Compound	Symmetry	Case	Method	Result
perovskite RbCaH3	-	+2.4% biaxial strain in the (001) plane	HSE	theoretical smallest direct gap 4.469 eV; energy relative to the unstrained cell 4.078 meV/atom; mean in-plane stress, positive in tension 1.302 GPa
SrCoCdGa2	P4/mmm	-	MACE-MPA-0 (machine-learned potential)	volume 21.8 Å³/atom
ScPd2Sb	Fm-3m	-	PBEsol+SOC	theoretical band gap 0.00 eV
TaIrSi	Pnma	-	HSE12s	theoretical band gap 0.00 eV
Ta2WSiC4	P3m1	+1.5% biaxial strain in the (0001) plane	r²SCAN	density of states within about 0.2 eV of the Fermi level 0.475 states/eV per atom; energy relative to the unstrained cell 5.885 meV/atom; mean in-plane stress, positive in tension 4.652 GPa
Sc2GaAlN4	I-4	-1.5% uniaxial strain along [110]	r²SCAN	volume 12.5 Å³/atom
Sr2MgTe3	P-3m1	P3m1 order with 17% unlike pairs	r²SCAN	volume 33.7 Å³/atom
InAlAs2	P3m1	-	GGA-PBEsol	volume 25.4 Å³/atom
VNbO4	I-4m2	-	LAK	magnetic moment 0.33 μB/atom
K3MnZn2F9	P63/mmc	-	PBE+U	formation energy -2.89 eV/atom
Mg4SnSe5	R-3m	-	MACE-MPA-0 (machine-learned potential)	formation energy -1.06 eV/atom
BaTa4O6	P4/mmm	-	HSEsol	theoretical band gap 0.00 eV